Calculated properties

When monoclinic (P21/c) Hf₀.₅Zr₀.₅O₂ with Y on 3.12% and Sc on 3.12% of cation sites and compensating vacancies on 1.56% of O sites (relaxed lattice parameters and positions (zero stress), one Hf₁₅Zr₁₅YScO₆₃ SQS, no configurational averaging) is calculated with LDA, the mean static dielectric constant at fixed strain is 18.1, the smallest principal component of the clamped static dielectric tensor is 15.1, the intermediate principal component of the static permittivity tensor (clamped) is 18.8 and the largest principal low-frequency dielectric constant, clamped (fixed strain) is 20.5. When diffusion of interstitial O in tetragonal Ti₂N (#136) (along [001], where transport is fastest, 1 bar O₂ atmosphere, treated as an ideal dilute solution without compound formation) is calculated with r²SCAN + harmonic transition-state theory (remark: not checked against measurements; one saddle of the network is mostly a move of host atoms, with an assumed prefactor; beyond the dilute limit, so only a formal value), the log₁₀ of the permeability Φ (atoms m⁻¹ s⁻¹) at 100 °C is 68.6, the log₁₀ of the permeability Φ (atoms m⁻¹ s⁻¹) at 400 °C is 45.8 and the log₁₀ of the permeability Φ (atoms m⁻¹ s⁻¹) at 800 °C is 35.2. We ran rev-vdW-DF2//r²SCAN+rVV10 on SiH3(NMe2) adsorbed on bare β-Si3N4(0001) (coverage 0.67 per nm², intact) (remark: not checked against measurements; the surface is metastable, as it has a lower form; at best metastable, as a reacted form is lower in r2SCAN+rVV10) and found that its binding energy to the surface (negative if bound) is -2.08 eV. When the RP-type layered perovskite Sr₄Ti₃O₁₀ ((001) film at +2% biaxial strain, space group Aea2) is calculated with r²SCAN+rVV10 (remark: not checked against measurements), the mean bond distance around Sr is 2.715 Å, the shortest Sr–ligand distance is 2.458 Å, the Sr-site ECoN is 10.0, the largest strontium shift from the ideal position is 0.11 Å, the mean bond distance around Ti is 1.954 Å and the shortest Ti–ligand distance is 1.886 Å. We ran r²SCAN-D4//PBE0-D3(BJ) on the gas-phase reaction SnH3(OEt) → SnH3(OH) + C2H4 (remark: not checked against measurements) and found that its ΔH‡ (298 K), one step is 237.4 kJ mol⁻¹. When a single gas-phase pair of neutral Nb and Cd atoms (lowest-lying state found, unrestricted orbitals) is calculated with scalar-relativistic r²SCAN, the net number of unpaired electrons at 2.2 Å is 5, the net number of unpaired electrons at 2.4 Å is 5, the net number of unpaired electrons at 2.6 Å is 5 and the net number of unpaired electrons at 2.8 Å is 5. When Al on the Mo site at the (112)[1-10] symmetric tilt grain boundary in C11b MoSi₂ (lowest-energy site, one solute atom per 0.82 nm²) is calculated with r²SCAN, the shortest Al–Si interatomic distance involving the solute is 2.60 Å, the shortest Al–Mo interatomic distance involving the solute is 3.41 Å and the Al solute Voronoi volume is 16.3 Å3. When tricarbonyl(1,3-cyclohexadiene)ruthenium adsorbed on a full inhibitor layer of aniline (bound by aniline → C6H6N* + ½ H2; 1.9 per nm²), less one molecule per cell, on bare Ru(0001) (1.57 nm² cell, gas at 10 Pa) is calculated with transition-state theory on rev-vdW-DF2//r²SCAN+rVV10 (remark: not checked against measurements; with estimated vibrations), the log10(θ) at adsorption-desorption equilibrium for the intact molecule, 250 °C, reactions ignored is 0.0. When a Cl interstitial in c-In₂O₃ is calculated with HSE, the nearest-neighbour Cl–O distance, charge state +3 is 1.57 Å, the nearest-neighbour Cl–O distance, charge state +1 is 1.80 Å and the nearest-neighbour Cl–In distance, charge state -1 is 2.44 Å. We ran r²SCAN-D4//ωB97X-D3(BJ) on the gas-phase dissociative electron attachment e⁻ + SiFCl2I → SiFCl2 + I⁻ (remark: not checked against measurements) and found that its 0 K thermochemical threshold energy is 0.08 eV. When the gas-phase reaction GeMe4 → GeMe3 + Me is calculated with a collision-limit estimate on CCSD(T)//PBE0-D3(BJ) (remark: not checked against measurements), the log10 k∞ (s⁻¹), upper bound, 200 °C is -18.4, the log10 k∞ (s⁻¹), upper bound, 300 °C is -11.9 and the log10 k∞ (s⁻¹), upper bound, 400 °C is -7.4. We ran r²SCAN+rVV10 on a surface W atom (bonded to 10 W, and to N and F of the adsorbate; 0.1 Å above the adsorbate-free surface's top heavy atom; one of 2 alike) beside reacted NF3 (split into N (on W) and 3 × F (on W)) on clean W(110) (surface coverage 0.88 nm⁻²) (remark: other products may be lower) and found that its d_min(W–W) is 2.68 Å, its length of the longest tungsten–tungsten bond is 3.29 Å, its surface–adsorbate W–N bond length is 2.00 Å and its surface–adsorbate W–F bond length is 2.31 Å.